First-principles data

Calculations on the band of the bend of OH bonded to B and Hf (mixed with the bend of OH bonded to Hf and Si; the lower in wavenumber of 2 such; one mode per cell) at the reacting site after the step B-O-H* + HfCl4 → B-O-HfCl3* + HCl (earlier: BCl3 binds at O-H and loses Cl as HCl, then H2O replaces the grafted group's Cl with OH, releasing HCl (twice)) on SiO$_2$(101) (α-cristobalite, 4.9 single silanols/nm²) (A$_{cell}$ = 1.6 nm²) with PBEsol (remark: not checked against measurements; the product may have lower forms) yield an IR band intensity per simulation cell (electric field along the surface normal) of 22 km/mol.